| formula | system | method | remark | result |
|---|---|---|---|---|
| N on Si's site with added H near the interface of HfO2/SiO2 on Si0.75Ge0.25(001) strained to Si | 2.7 Å into the Si0.75Ge0.25 from interface 1, the upper (001) face of Si0.75Ge0.25 against SiO2 | HSE06 | one site in one model; not checked against measurements | binding energy E<sub>b</sub> referenced to an isolated H atom, positive for a bound state, with the defect charge unchanged at 0 3.10 eV; binding energy (BE) relative to gas-phase atomic H (E<sub>F</sub> − E<sub>VBM</sub> = 0 in Si<sub>0.75</sub>Ge<sub>0.25</sub>, positive means bound) 3.10 eV; binding energy relative to an isolated H atom with the Fermi level at midgap of Si<sub>0.75</sub>Ge<sub>0.25</sub> (positive = bound) 3.10 eV; binding energy relative to an isolated H atom with the Fermi level at the conduction band minimum of Si<sub>0.75</sub>Ge<sub>0.25</sub> (positive = bound) 2.73 eV |
| the aqueous equilibrium [Ti(H2O)7]⁴⁺ + F⁻ ⇌ [TiF(H2O)5]³⁺ + 2 H2O | - | ωB97M-V/C-PCM//B3LYP-D4 with no outer waters | the same calculation in ωB97M-V/SMD missed its lab check | log10 of the complex formation constant at 25 °C 45.8 |